DFT results

- Si vacancy with added 2 H near the interface of SiO2 on 4H-SiC(11-20), Δz = 2.3 Å into 4H-SiC from interface 1: hybrid DFT (HSE06) (remark: one site in one model; the defect moves or rebonds away from this site; a broken-symmetry spin state; not checked against measurements) binding energy (positive if bound) relative to 2 separate atoms of interstitial H 6.8 Å into the 4H-SiC (Fermi level at the VBM of 4H-SiC) 0.67 eV